Calculated properties

amorphous In-Zn oxide (In:Zn = 1:3), Zn atom (bonded to 4 O; 2.64 Å from the defect) at interstitial H (charge -1; as a hydroxyl; nearest metals Zn at 2.5 Å, Zn at 2.6 Å, Zn at 2.7 Å, Zn at 2.7 Å and Zn at 2.8 Å); r²SCAN (remark: not checked against measurements; a learned potential made the glass; it may ionize in a larger cell; metals trap two of the electrons, and in HSE06 such forms are almost never as stable as charge +1; includes a lasting rearrangement of the glass; without the cell's charged background, about 0.2 eV higher per unit of positive charge; with the core hole its sign may differ); Zn 1s binding energy shift in the initial-state approximation, relative to the Zn mean in the pristine film: -0.02 eV; initial-state Zn 1s core-level binding energy shift relative to the same atom in the defect-free structure: 0.02 eV
a free-standing (-111) film of 6 cation layers cut from monoclinic (P21/c) ZrO2, with 2 H2O taken up on each face, doped with 1 Ti for Zr per 44 Å² cell, dopants in the outermost cation layer; r²SCAN on r²SCAN+rVV10 geometries (remark: the same calculation in r2SCAN+rVV10 missed its lab check); E$_{seg}$ (vs. middle of the film, negative = favorable): -0.186 eV per Ti
Sr-site co-substituted SrZrO$_{3}$ perovskite (1 Bi + 1 Li, 8-f.u. cell), configuration: lowest-energy found, stress: none, space group: Pm, axes: pseudocubic (a ≤ b ≤ c); LDA (remark: the same calculation in PBEsol on the r2SCAN+rVV10 structure missed its lab check); high-frequency dielectric constant along a: 4.84; optical dielectric constant along the b axis: 4.80; ε$_{∞}$ (E ∥ c): 4.89
bare In$_{0.5}$Ga$_{0.5}$As(110) slab, etch step *GaBr2 + HBr(g) → *GaBr2-Br + H (on 1 As), where Br is shared with In (HBr splitting its H-Br bond; once the site has reacted with 2 HBr), supercell cross-section 1.46 nm²; rev-vdW-DF2//r²SCAN+rVV10 (remark: not checked against measurements; the alloy is an ordered stand-in; the molecule first splits at other atoms); E$_{TS}$ − E$_{intermediate}$: 0.93 eV; transition-state energy relative to the separated reactants: -0.18 eV; energy barrier for the reverse reaction, starting from an intermediate: 1.16 eV
monoclinic HfO2 (P21/c), La on Hf's site next to W on Hf's site, charge -1, spin 1, about C1 symmetry, nucleus: Hf with 7 O at 2.04 to 2.24 Å, 3.38 Å from the atom with the most spin; DD-PBE0 on HSE06 geometries; Voronoi spin population of the atom: 0.006 electrons
Pbcn-phase HfO$_{2}$ with Ce substituting 6.25% of the cations, ε$_{xx}$ = ε$_{yy}$ = +1% referred to the polar phase's (001) plane, this phase's own lowest-energy orientation, one SQS realization, Hf$_{30}$Ce$_{2}$O$_{64}$; GGA-PBEsol (remark: not checked against measurements); shortest cell edge in the pseudocubic setting: 5.096 Å; b$_{pc}$ (a$_{pc}$ ≤ b$_{pc}$ ≤ c$_{pc}$): 5.300 Å; longest cell edge in the pseudocubic setting: 5.574 Å
a-Ga-Zn-O (cation ratio Ga:Zn = 1:2), O atom (bonded to 1 Ga and 2 Zn; 2.64 Å from the defect) at an O vacancy (charge 0; the missing O was bonded to 1 Ga and 3 Zn; nearest metals Ga at 1.4 Å, Zn at 1.6 Å, Zn at 2.2 Å, Zn at 2.3 Å and Zn at 3.2 Å); LAK on r²SCAN geometries (remark: such values missed their lab check; a learned potential made the glass); ¹⁷O quadrupolar coupling constant C_Q: 4.62 MHz
Si$_{3}$Ge:V (P-4m2, [V] = 7.5×10²⁰ cm⁻³, 6.25% of Ge sites), neutral dopants arranged periodically in an ordered alloy, cell fixed to the undoped r2SCAN cell; r²SCAN (remark: not checked against measurements); mean linear strain ε$_{lin}$ if the fixed-cell constraint were released: 0.088 %; c-axis lattice strain upon cell relaxation: 0.425 %; fractional change in lattice spacing normal to c if the supercell were relaxed: -0.081 %; dopant lattice expansion coefficient β = (Δa/a)/N: 1.17 Å³; calculated bandgap shift caused solely by the dopants' lattice strain: -0.020 eV
monoclinic ZrO$_{2}$, substitutional Co impurity at the Zr site, charge -2, spin 3/2, about C1 symmetry, nucleus: Zr with 7 O at 1.97 to 2.34 Å, 3.85 Å from the atom with the most spin; PBEsol on HSE06 geometries (remark: not checked against measurements); quadrupole interaction constant eQV_zz/h for zirconium-91: -22.8 MHz
dissociative electron attachment to gas-phase BCl$_{2}$(NC$_{4}$H$_{8}$) yielding Cl⁻ and BCl(NC$_{4}$H$_{8}$), ligand: pyrrolidino; ωB97M-V//ωB97X-D3(BJ) (remark: not checked against measurements); reaction threshold energy from thermochemistry at 0 K: 1.72 eV
NH$_{2}$-terminated α-cristobalite SiO$_{2}$(101) at 4.9 NH$_{2}$ nm⁻², etch step (*O)SiF3 + Cl2(g) → *OCl + SiClF3(g) (Cl2 breaking the last Si-O back bond; once the site has reacted with 2 HF), supercell cross-section 1.63 nm²; rev-vdW-DF2//r²SCAN+rVV10 (remark: not checked against measurements; the surface is metastable, as it has a lower form); energy change on adsorption of the intact reactant (negative if bound): -0.56 eV; ΔE (separated reactants → separated products): 1.43 eV; ΔE$_{rxn}$ from isolated reactants to adsorbed products (before desorption): 1.16 eV; desorption energy of the gas-phase product: 0.27 eV
regular As-As bond near the Al$_{2}$O$_{3}$/As-terminated GaAs(001) interface, 1.0 Å into the GaAs from interface 1, the upper As-terminated (001) face of GaAs against Al2O3, total charge 0, reaction: among the atoms of As-As + HF, a step that breaks As-H and forms As-H; RPBE (remark: one path at one site in one model; not checked against measurements); energy of reaction (final minus initial state): 0.49 eV
rhombohedral LaAlO$_{3}$, substitutional Zr impurity at the La site; HSE (remark: this method missed its lab check on levels); ZPL position for hole capture by a center of charge 0: 4.48 eV; Franck-Condon shift d$_{FC}$ for capture of a hole by a center of charge 0: 1.22 eV; mean phonon energy ħω for hole capture at q = 0: 57 meV; lower limit of the Huang-Rhys parameter for hole capture at q = 0: 21.2; classical energy barrier for hole capture by multiphonon emission at charge 0: 2.18 eV; peak emission energy E$_{em}$ for hole capture at charge 0 (if radiative): 3.26 eV
TiBr4 adsorbed on Al-terminated γ-TiAl(110) precovered with 3.7 CH3CH(CH2)CH3 per nm², 1.37 nm² cell; optB88-vdW//rev-vdW-DF2 (remark: the same calculation in rev-vdW-DF2 missed its lab check on clean surfaces; the surface itself rearranges; the program warned about an electronic state; an adsorbed state may be short-lived; may include a further rebuilding of the surface; it binds differently on the clean surface); shift in adsorption energy vs. the clean surface (positive if weaker): 1.80 eV
wurtzite BeO (P63mc), Ru migration by the interstitial mechanism, path: the lowest for long-range travel within one plane, charge +1; r²SCAN (remark: a rival form or path lies close; the supercell may bias an open shell's anisotropy; a doubtful electronic state; not checked against measurements); energy barrier to migration with the cell volume changed hydrostatically by -1.5%: 1.175 eV; energy barrier to migration with the cell volume changed hydrostatically by +1.5%: 1.208 eV; migration energy at +2% biaxial strain in the (001) plane: 0.984 eV; E$_{m}$ under [100] uniaxial stress at -1% strain (most favourable orientation): 1.223 eV; E$_{m}$ under [100] uniaxial stress at +1% strain (most favourable orientation): 1.097 eV
a-In-Ga-O (cation ratio In:Ga = 1:2), In atom (bonded to 5 O; 3.49 Å from the defect) at interstitial H (charge -1; as H on metal; nearest metals Ga at 1.7 Å, In at 2.1 Å, Ga at 2.5 Å, Ga at 3.1 Å and Ga at 3.4 Å); HSE06 on r²SCAN geometries (remark: such values missed their lab check, which had only other elements; a learned potential made the glass; usually not the lowest form at this charge); quadrupole coupling constant C_Q of ¹¹⁵In: -303 MHz
wurtzite AlN (P6$_{3}$mc), Ga–Zr defect pair ($\mathrm{Ga_{Al}}$–$\mathrm{Zr_{Al}}$), charge 0, spin 1/2, about Cs symmetry, nucleus: Al with 4 N at 1.85 to 1.90 Å, 3.21 Å from the atom with the most spin, mean of 2 alike; PBEsol on HSE06 geometries; Voronoi spin population of the atom: 0.008 electrons
amorphous multicomponent oxide with In, Ga and Zn cations in a mole ratio of 4:1:1, O atom (bonded to 2 In and 1 Ga; 3.98 Å from the defect) at an O vacancy with one H 3.5 Å away (charge -1; as H on metal; the missing O was bonded to 2 In and 1 Ga; the metals nearest to the vacant site are In at 1.7 Å, In at 1.8 Å, In at 2.1 Å, In at 3.0 Å and In at 3.6 Å); r²SCAN (remark: not checked against measurements; a learned potential made the glass; it may ionize in a larger cell; metals trap two of the electrons, and in HSE06 such forms are almost never as stable as charge +1; without the cell's charged background, about 0.2 eV higher per unit of positive charge; with the core hole its sign may differ); O 1s binding energy shift in the initial-state approximation, relative to the O mean in the pristine film: -0.17 eV; initial-state O 1s core-level binding energy shift relative to the same atom in the defect-free structure: -0.22 eV
MoP (P-6m2), Pd diffusing by the vacancy mechanism, substitutional on the Mo site, paired with a Mo vacancy, chemical potentials limited by the elemental phases or spontaneous vacancy formation, competing compounds neglected; r²SCAN (remark: this method missed its lab check; a structure wasn't relaxed in its final electronic state; an upper bound; diffusion in real samples may be far faster); activation energy of diffusion with equilibrium vacancies, Mo-rich: 5.96 eV; activation energy of diffusion with equilibrium vacancies, P-rich: 4.55 eV
a-In-Ga-O (cation ratio In:Ga = 2:1), In atom (bonded to 6 O at 2.07 to 2.55 Å), defect-free quenched configuration #7; r²SCAN with semicore states (remark: such values missed their lab check, which had only other elements; a learned potential made the glass); quadrupole coupling constant C_Q of ¹¹⁵In: -297 MHz
O_i near the a-HfO$_{2}$/a-InGaZn$_{4}$O$_{7}$ interface, distance to interface 1 = 0.5 Å, in a-InGaZn$_{4}$O$_{7}$, CN(O) = 2 at q = +2, CN(Hf) = 2 and CN(Zn) = 1 at q = -2; HISS (remark: one site in one model; includes a wider rearrangement of the stack; the defect moves or rebonds away from this site; the same calculation in HSE06 missed its lab check); U_eff (q = -1): -0.67 eV
InGaZnO$_{4}$, O primary knock-on atom (PKA), Ga/Zn-ordered layered cell with b shortest and c longest, coordinated by 1 Ga and 3 In, 182-atom cell, 0 K, kick direction [-0.05 1 0.05], 39° off the closest bond direction, missing the O atom 3.3 Å downrange by 0.5 Å, one MD trajectory at 15.7 eV recoil energy; RPBE on r²SCAN geometries (remark: not checked against measurements; may be off, as a trajectory didn't conserve energy well; may depend on the k-points and the cell's size); maximum potential energy along the trajectory relative to the perfect crystal: 11.27 eV
Nb_3 cluster on the clean GaN(10-10) surface, unreacted on the surface; GGA-PBEsol (remark: the same calculation in r2SCAN+rVV10 missed its lab check; the flat form isn't level); flat-lying to heaped or upright conversion energy: 1.35 eV
fluorine in-diffusion at W(100), 1.2 fluorine atoms nm⁻², surface to subsurface (depth ≤ 2.15 Å), most stable site in each region; rev-vdW-DF2 + harmonic transition-state theory (remark: not checked against measurements); base-10 logarithm of the rate constant in s⁻¹ at 200 °C: -59.9; base-10 logarithm of the rate constant in s⁻¹ at 300 °C: -47.4; base-10 logarithm of the rate constant in s⁻¹ at 400 °C: -38.6